* reduced-density amorphous InGaZnO4 (ρ = 5.53 g cm⁻³), O atom (bonded to 2 In and 2 Ga; 3.94 Å from the defect) at an O vacancy holding one H (charge -1; as H on metal; the missing O was bonded to 1 In and 2 Zn; nearest metals Zn at 1.2 Å, In at 1.9 Å, Zn at 2.1 Å, Ga at 3.1 Å and Zn at 3.7 Å): DFT (r2SCAN) (remark: not checked against measurements; a learned potential made the glass; metals trap two of the electrons, and in HSE06 such forms are almost never as stable as charge +1; includes a lasting rearrangement of the glass; without the cell's charged background, about 0.2 eV higher per unit of positive charge; with the core hole its sign may differ) initial-state O 1s core-level shift (CLS) from the mean O binding energy in the defect-free film 0.71 eV, initial-state O 1s core-level shift (CLS) from the same atom's binding energy in the pristine structure 0.19 eV
* amorphous In-Ga-Zn oxide (In:Ga:Zn = 4:2:3), O atom (bonded to 1 In, 1 Ga and 2 Zn; 3.21 Å from the defect) at an O vacancy holding one H (charge -1; as H on metal; the missing O was bonded to 2 In and 2 Ga; nearest metals In at 1.5 Å, Zn at 1.7 Å, In at 2.3 Å, Ga at 2.8 Å and Ga at 3.7 Å): DFT (r2SCAN) (remark: not checked against measurements; a learned potential made the glass; metals trap two of the electrons, and in HSE06 such forms are almost never as stable as charge +1; without the cell's charged background, about 0.2 eV higher per unit of positive charge; with the core hole its sign may differ) initial-state O 1s core-level shift (CLS) from the mean O binding energy in the defect-free film 0.64 eV, initial-state O 1s core-level shift (CLS) from the same atom's binding energy in the pristine structure 0.18 eV
* amorphous InGaZnO_x (In/Ga/Zn molar ratio 3/1/2), O atom (bonded to 1 In and 2 Ga; 2.73 Å from the defect) at interstitial H (charge -1; as H on metal; nearest metals In at 1.7 Å, Ga at 1.9 Å, Zn at 2.9 Å, Ga at 3.0 Å and Ga at 3.2 Å): DFT (r2SCAN) (remark: not checked against measurements; a learned potential made the glass; usually not the lowest form at this charge; without the cell's charged background, about 0.2 eV higher per unit of positive charge; with the core hole its sign may differ) initial-state O 1s core-level shift (CLS) from the mean O binding energy in the defect-free film 0.19 eV, initial-state O 1s core-level shift (CLS) from the same atom's binding energy in the pristine structure -0.18 eV